Computed values

We ran LDA on monoclinic Al3In3P3SbAs2 (space group Pm) (remark: doubtful: it includes the strain energy of another functional's geometry) and found that its ΔE_mix vs. Pmm2 InAlPAs and Pmm2 InAlPSb is 6.083 meV/atom.